First-principles data

Compound & Space group & expt. & Theory & Remark & Formation energy per atom [eV per atom] \\
\hline
Co4FePtNi12 & P-1 & - & MACE-MPA-0 (machine-learned potential) & - & 0.0 \\
MgHfNi2Bi2 & I-42d & - & MS1 & doubtful: it includes the strain energy of another functional's geometry & -0.4 \\
Ru5Ir & P-62m & - & PET-OMat-S (machine-learned potential) & - & 0.0 \\
Zr4GaC & P4/mcc & - & LDA & - & -0.4 \\
monoclinic Ga2TeS & C2/m, No. 12 & - & PBEsol+D3(BJ) & doubtful: it includes the strain energy of another functional's geometry & -0.4 \\
cubic Pd2P & Fm-3m, No. 225 & - & PET-OMat-S (machine-learned potential) & - & -0.4 \\
BaCaPt & P4/nmm & - & r2SCAN+SOC & - & -0.7 \\
orthorhombic Ta2Nb3Ru & Cmmm, No. 65 & - & r2SCAN & - & -0.2 \\
Pd3Pt3AlIn & C2/m & - & r2SCAN & - & -0.5 \\
Mg2PdGa3 & P63/mmc & - & r2SCAN+D3(BJ) & doubtful: it includes the strain energy of another functional's geometry & -0.4 \\
monoclinic MnFePd2Ni4 & Pm, No. 6 & - & r2SCAN & doubtful: it includes the strain energy of another functional's geometry & -0.2 \\
ScPt5Zn4 & P4/mmm & - & r2SCAN+D3(BJ)+SOC & doubtful: it includes the strain energy of another functional's geometry & -0.7 \\
orthorhombic Hf2ZrNi4Si4 & Immm, No. 71 & - & r2SCAN & - & -0.9 \\
Y3GeTe2 & C2/m & - & HSE06 & doubtful: it includes the strain energy of another functional's geometry & -1.5 \\
tetragonal gallium niobate & I41md, No. 109 & - & SevenNet-l3i5 (machine-learned potential) & - & -2.2 \\
monoclinic SrSb2 & P21/m, No. 11 & - & PET-MAD-S 1.6 (machine-learned potential) & - & -0.8 \\
orthorhombic BaPtAl2 & Cmcm, No. 63 & - & PET-OMAD-S (machine-learned potential) & - & -0.8 \\
cubic Hf3Zn3N & Fd-3m, No. 227 & - & SG4 & doubtful: it includes the strain energy of another functional's geometry & -0.8 \\
monoclinic Mg2Cd2Zn4Te3Se5 & Pm, No. 6 & - & PET-OMat-S+D3(BJ) (machine-learned potential) & - & -0.6 \\
cubic dinickel silicide & Fm-3m, No. 225 & Ni2Si (anti-PbCl2 type, low-temperature form, Pnma): formation enthalpy = -132 kJ/mol (298 K) & HSE06 & doubtful: it includes the strain energy of another functional's geometry & -0.4 \\
Sc3CoCu2 & P4/mmm & - & HSE06 & doubtful: it includes the strain energy of another functional's geometry & -0.3 \\
rhombohedral In2Sb2S3Te3 & R3m, No. 160 & - & LDA & - & -0.4 \\
orthorhombic Fr2TeS2 & Cmc21, No. 36 & - & PET-MAD-S 1.6 (machine-learned potential) & - & -1.0 \\
Mo2Re2S5Te3 & Pm & - & HSE06+D3(BJ) & - & -0.5 \\
monoclinic Pd3Ni7 & C2/m, No. 12 & - & SevenNet-0 (machine-learned potential) & - & 0.1 \\
monoclinic FeCoPd2Ni5 & Cm, No. 8 & - & PET-OMat-S (machine-learned potential) & - & 0.0 \\
cubic BeCd3Te4 & P-43m, No. 215 & - & LAK & - & -0.5 \\
monoclinic Cu3AgSb4 & Cm, No. 8 & - & PET-OMat-S (machine-learned potential) & - & 0.1 \\
monoclinic La2Ni3Si2 & C2/m, No. 12 & - & PET-OMat-S (machine-learned potential) & - & -0.6 \\
tetragonal Hf4Pd2Ag3Au3 & I4mm, No. 107 & - & r2SCAN & - & -0.5 \\
orthorhombic ZnCPN & Fdd2, No. 43 & - & HSE06 & - & 0.2 \\
TaSe2 & P-6m2 & - & HSE06+D3(BJ) & doubtful: it includes the strain energy of another functional's geometry & -0.9 \\